Task: estimate the r2SCAN result for P substituting for S in O3-type NaCrS2 in R-3m (12.5% P).
Answer: net spin magnetisation per cell 11 μ_B and highest spin moment of any atom 3.078 μ_B

Task: estimate the r2SCAN result for a Ge_{Sc} center in ScAl3O6 in R3, no. 146 (substituted fraction x = 1/4).
Answer: net spin magnetisation per cell 1 μ_B and highest spin moment of any atom 0.348 μ_B

Task: estimate the PBE+D3 result for a neutral Si vacancy in PbSiC2 in P-4m2 (32-atom cell) (remark: doubtful: the moment doesn't fit the electron count, so bands are partly filled on this k-mesh).
Answer: net spin magnetisation per cell 3.45 μ_B and highest spin moment of any atom 0.322 μ_B

Q: What does PBE0 give for a Pb_{In} center in InGaSe2 in P-3m1, no. 164 (-1.2% equibiaxial strain parallel to (0001), Pb doping level 12.5%) (remark: doubtful)?
A: The net spin magnetisation per cell is 0.001 μ_B and the highest spin moment of any atom is 0.000 μ_B.

Q: What does rVV10 give for a V_{C}⁰ center (site 2 of 2) in graphite (carbon) in P63/mmc, no. 194 (48-atom host supercell) (remark: doubtful)?
A: The net spin magnetisation per cell is 0.224 μ_B and the highest spin moment of any atom is 0.060 μ_B.

Q: What does LDA give for a neutral As vacancy (site 2 of 3) in Ga2Al3P2As3 in Cm (30-atom cell) (remark: doubtful: the moment doesn't fit the electron count, so bands are partly filled on this k-mesh)?
A: The net spin magnetisation per cell is 0.878 μ_B and the highest spin moment of any atom is 0.328 μ_B.

Q: What does PBEsol give for a Cl_{Se} center in Mn2SSe in R-3m, no. 166 (substituted fraction x = 1/7) (remark: doubtful)?
A: The net spin magnetisation per cell is 0.000 μ_B and the highest spin moment of any atom is 3.900 μ_B.

Q: What does TPSS give for a V_{Ge}⁰ center (site 1 of 2) in SnGe2SiO8 in Cmm2, no. 35 (24-atom host supercell)?
A: The net spin magnetisation per cell is 3.984 μ_B and the highest spin moment of any atom is 0.582 μ_B.